Calculated properties

rev-vdW-DF2 gives SiH3 adsorbed on Si-terminated MnP-type RhSi(011) (axes b < a < c) precovered with 8.8 CH3 per nm² (1.58 nm² cell) (remark: the layer has a lower arrangement that the search missed; the search may have missed a lower arrangement of the layer) a nearest-neighbour Si_ads–Rh_surf distance of 2.33 Å, a nearest-neighbour H_ads–Rh_surf distance of 1.72 Å and a longest Si-H bond length in the adsorbate of 1.69 Å.